Computed values

Crystal & Space group & System & Functional & Remark & Result \\
\hline
Pd$_2$Si & P$\bar{6}$2m & Cl at a vacancy trap on the Pd sublattice, the lowest of the inequivalent Pd sites, Cl next to 6 Pd and 5 Si, host Si displaced off the lattice sites & r2SCAN & - & shortest Cl-Pd distance 2.58 Å; shortest Cl-Si distance 2.87 Å; distance of Cl from the nearest ideal Pd site (a vacated one) 1.01 Å; distance of Cl from the nearest vacated Si site 2.0 Å \\
AlN(0001) with 3/4 ML of F (1 ML = one per top-layer Al atom) & - & Br atom (bonded to H, and to Al of the surface; donating an H bond to F) of intact adsorbed HBr, coverage 1.00 per nm² & r²SCAN ΔSCF on r²SCAN+rVV10 geometries & not checked against measurements; the slab has an unscreened polarization field; at best metastable, as a reacted form is lower; a bond of the surface opens & core-level Br 3d5/2 binding-energy shift (relative to Br bonded to H in gaseous HBr) -0.52 eV; initial-state part of the Br 3d5/2 shift (relative to Br bonded to H in gaseous HBr) 1.41 eV; final-state (screening) part of the Br 3d5/2 shift (relative to Br bonded to H in gaseous HBr) -1.93 eV \\
amorphous In-Ga oxide (In:Ga = 2:1) & - & O atom (bonded to 3 In and 1 Ga at 1.98 to 2.27 Å), defect-free, quenched sample 8 & r²SCAN with semicore states & such values missed their lab check; a learned potential made the glass & quadrupole coupling C_Q of ¹⁷O 2.89 MHz \\
amorphous In-Zn-O with In:Zn = 5:1 & - & Zn atom (bonded to 4 O; 3.38 Å from the defect) at interstitial H (charge -1; as H on metal; nearest metals In at 1.7 Å, In at 1.8 Å, In at 2.7 Å, Zn at 3.4 Å and Zn at 3.6 Å) & HSE06 on r²SCAN geometries & such values missed their lab check; a learned potential made the glass; usually not the lowest form at this charge & quadrupole coupling C_Q of ⁶⁷Zn 18.2 MHz \\
RuSi & Pm$\bar{3}$m & Br at a vacancy trap on the Si sublattice, Br next to 8 Ru and 6 Si, including the vacancy's formation, Br taken from HBr with release of H2, removed Si referred to the pure element & PBEsol on rescaled r²SCAN geometries & not checked against measurements & solution energy (without zero-point energy) 5.25 eV; solution energy (with zero-point energy from r2SCAN) 5.25 eV \\
shorted MIM capacitor with a wurtzite Al$_{0.67}$Sc$_{0.33}$N(0001) dielectric and W(110) electrodes & - & 8 cation planes thick, ordered alloy with zigzag chains of the rarer cation, bcc W strained to fit the film, abrupt single-domain model, with 2/3 N added for each outermost cation at its top interface, polarized toward the top interface & HSE06 band edges on the r²SCAN+rVV10 line-up & this method missed its lab check & electron barrier (interface that the polarization points away from) 1.27 eV; electron barrier (interface that the polarization points toward) 2.36 eV; hole barrier (interface that the polarization points away from) 3.00 eV; hole barrier (interface that the polarization points toward) 1.90 eV \\
bare In$_{0.5}$Ga$_{0.5}$As (110) substrate & - & surface Ga atom (bonded to 3 As, and to C of the adsorbate; 0.7 Å below the adsorbate-free surface's top heavy atom) beside intact adsorbed CO, coverage 0.69 per nm² & HSE06 ΔSCF on r²SCAN+rVV10 geometries & its lab check passed, but had no case like this; the alloy is an ordered stand-in & core-level Ga 2p3/2 binding-energy shift (relative to the substrate's own line) 0.26 eV \\
the aqueous cleavage of the Si-N bond of Si(CH3)(OH)2-NHSiH3 (a cluster model of SiCN) by H3PO4 with H3O⁺ & - & 3 further explicit waters, etchant at 1 mol/L, its parts already together, associative path & ωB97M-V/C-PCM//B3LYP-D4 & this method missed its lab check; ωB97M-V's Si-N barriers are far below those from measured etch rates & Gibbs energy barrier at 25 °C (largest rise from the reactants or any minimum reached first) 48.3 kJ/mol; log10 of the Eyring rate per bond in s⁻¹ (25 °C, 1 mol/L of preassociated etchant) 4.3 \\
metal-insulator-metal stack (amorphous HfO$_2$, Ti$_3$AlC(001) electrodes) & - & Hf atom (bonded to 6 O at 2.03 to 2.29 Å and 1 Al at 3.33 Å; 4.0 Å from the defect's centre; 2.8 Å into the amorphous HfO2 from the electrode's outer plane) at C on O's site (0.4 Å outside the electrode's outer plane) in a stack & LAK ΔSCF on r²SCAN geometries & atoms' shifts narrowly missed their lab check; one small model of the interface; includes a wider rearrangement of the stack; atoms move off their sites; the stack's own moments are left out; without the defect, a final state screened by an electron from the metal, up to 1 eV under the poorly screened one; a final state screened by an electron from the metal, up to 1 eV under the poorly screened one; the frozen core made Hf's shifts 21% too large in test molecules & core-level Hf 4f binding-energy shift (relative to the same atom without the defect) -0.56 eV \\
zircon (ZrSiO$_4$) & - & nearest-neighbor F$_{O}$–La$_{Zr}$ pair, charge +1, spin 1/2, about C1 symmetry, nucleus: O with 1 Si at 1.65 Å and 1 Zr at 2.11 Å, with the most spin & r²SCAN on HSE06 geometries & the defect's images may have set the spin's place; in a test radical the isotropic part was over 25% off the all-electron value & isotropic ¹⁷O hyperfine coupling a -79.2 MHz; axial ¹⁷O hyperfine coupling b (A∥ = a + 2b) -79.9 MHz \\
bixbyite In2O3 & Ia-3 & vanadium (V, which isn't a vacancy) on In's site, charge 0, spin 1, on the In site with 6 O at a mean 2.19 Å, about C2 symmetry, nucleus: In with 6 O at 2.14 to 2.23 Å, 3.33 Å from the atom with the most spin, mean of 2 alike & HSE06 & rough, as it's sensitive to the k-mesh; the isotropic part lacks core polarization & isotropic ¹¹⁵In hyperfine coupling a 59.7 MHz; axial ¹¹⁵In hyperfine coupling b (A∥ = a + 2b) 1.21 MHz \\
bare TiN(100) slab & - & one impact of a neutral 25 eV O atom, incident along the normal, aimed at a point 0.1 Å from the highest Ti atom, on a line that passes 0.10 Å from Ti 0.2 Å below the top and 0.10 Å from N 2.2 Å below the top, slab at 0 K, at the moment of the greatest force on the projectile & RPBE on r²SCAN geometries & not checked against measurements; the pseudopotentials make the closest collision's repulsion too high; one trajectory, not a mean & potential energy (relative to the slab at rest and the projectile far away) 21.01 eV \\
the reaction BH2N(C(CH3)(NCH(CH3)2))(CH(CH3)2)* → iPr-amd* + BH2* on Cu(111) & - & iPr-amd: N,N'-diisopropylacetamidinate & r²SCAN+rVV10//rev-vdW-DF2 & the same calculation in rev-vdW-DF2 missed its lab check; a lower, chelated state may have been missed & activation barrier from the adsorbed reactant 1.15 eV \\
C$_2$H$_4$ on the bare (111) surface of bixbyite Y$_2$O$_3$ & - & coverage 0.52 per nm², intact & r²SCAN+rVV10 & - & deformation energy of the surface 0.02 eV; deformation energy of the adsorbate 0.01 eV; interaction energy of the deformed adsorbate and surface -0.65 eV; nonlocal dispersion term of the adsorption energy -0.19 eV; zero-point energy change on adsorption 0.04 eV; highest harmonic wavenumber of the adsorbate 3207 cm-1 \\
hydroxylated monoclinic ZrO$_2$($\bar{1}$11) surface (4.5 bridging OH/nm²) & - & surface O atom (bonded to 2 Zr, and to O of the adsorbate; 0.3 Å below the adsorbate-free surface's top heavy atom) beside adsorbed atomic O, coverage 0.75 per nm² & r²SCAN+rVV10 & a bond of the surface opens & shortest bond length O-Zr 2.20 Å; longest bond length O-Zr 2.43 Å; bond length O-O (to the adsorbate) 1.48 Å \\
W–O bond cleavage in WO$_2$(OH)-OWO$_2$OH (a cluster model of WO$_3$) by F⁻ in aqueous solution & - & 1 further explicit water, etchant at 1 mol/L, a path on which the metal first binds the new group & ωB97M-V/C-PCM//B3LYP-D4 & this method missed its lab check; in ωB97M-V/SMD it lies below a neighboring minimum, so is no barrier from that side; includes the metal's uptake of water; the metal may hold too few waters; with so few waters the separated reactants lie too high, so the etchant seems too reactive; forms with a further bridge, which can be much lower, were left out & Gibbs energy of the second transition state relative to the separated reactants (W-O forms, W-O breaks and H transfer, 25 °C) -101.7 kJ/mol \\
freestanding (101)-oriented rutile GeO$_2$ (P42/mnm) film 6 cation layers thick & - & 2×1 cell, with 2 × (O added as a peroxide) on each face per 46 Å² cell & r²SCAN+rVV10 & not checked against measurements & spacing between cation layers 1 and 2 (counted from the surface, mean of both faces) 2.454 Å; spacing between cation layers 2 and 3 (counted from the surface, mean of both faces) 2.407 Å; spacing between cation layers 3 and 4 (counted from the surface, mean of both faces) 2.408 Å \\
GaN & - & nearest-neighbor Be$_{Ga}$–P$_{N}$ pair, charge -1, atom: Ga with 3 N at 1.94 to 1.95 Å and 1 P at 2.20 Å, 2.2 Å from the defect & r2SCAN & - & Bader charge of Ga (ground state) 1.40 e; change in the Bader charge of Ga (from the perfect crystal) -0.21 e \\
Ba/Ta co-doped tetragonal ZrO$_2$ (P42/nmc) with 6.25% Ba and 12.5% Ta on the cation sites & - & stress-free, one quasi-random Zr26Ta4Ba2O64 cell & r²SCAN+rVV10 & the tetragonal cell is distorted, and is tetragonal only on average & effective coordination number of Ta 6.2; mean bond length of Ta 2.016 Å; effective coordination number of Zr 6.5; mean bond length of Zr 2.147 Å; effective coordination number of Ba 7.9; mean bond length of Ba 2.591 Å \\
the gas-phase reaction W(PF3)5 → W(PF3)4 + PF3 & - & - & a collision-limit estimate on r²SCAN-D4//PBE0-D3(BJ) & not checked against measurements & log10 of an upper bound on the high-pressure rate constant in s⁻¹ (200 °C) -2.8; log10 of an upper bound on the high-pressure rate constant in s⁻¹ (300 °C) 1.0; log10 of an upper bound on the high-pressure rate constant in s⁻¹ (400 °C) 3.7 \\
interstitial F near the interface of amorphous Al2O3 on amorphous InGaZnO4 & - & 0.2 Å into the amorphous Al2O3 from interface 1, bonded to 2 Al at charge +1, bonded to 3 Al at charge -1 & HISS & one site in one model; a metastable level in HSE06; includes a wider rearrangement of the stack; the same calculation in HSE06 missed its lab check & transition level above valence band of amorphous InGaZnO4 (0/-1) 1.16 eV \\
Ir(100): cyclo[C(CH$_3$)CH$_2$CH$_2$CH$_2$CH$_2$]* → cyclo[C(CH$_3$)CH$_2$CH$_2$CH$_2$CH]* + H* & - & - & harmonic transition-state theory on r²SCAN+rVV10//rev-vdW-DF2 & the same calculation in rev-vdW-DF2 missed its lab check on barriers & log10 of the forward rate constant in s⁻¹ (200 °C) 11.3; log10 of the forward rate constant in s⁻¹ (300 °C) 11.6; log10 of the forward rate constant in s⁻¹ (400 °C) 11.8; log10 of the backward rate constant in s⁻¹ (300 °C, per site at unit coverages) 3.5 \\
WC & P$\bar{6}$m2 & freestanding 0.71-nm-thick (0001)-oriented thin film, 5 atomic layers, both faces W-terminated, with 6.8 N atoms/nm² adsorbed in an ordered layer on the top face & PBEsol on rescaled r²SCAN geometries & - & density of states at the Fermi level (per atom of the conductor) 0.335 states/(eV atom) \\
cubic CaF$_2$ & - & Au$_{Ca}$ & r²SCAN with HSE06 band edges & spin-orbit coupling matters here, and is left out; less sure for a partly filled d or f shell; an unsure finite-size correction; the host's gap may be too narrow; this method missed its lab check & transition level above valence band (-1/-3) 6.97 eV; transition level below conduction band (-1/-3) 2.47 eV \\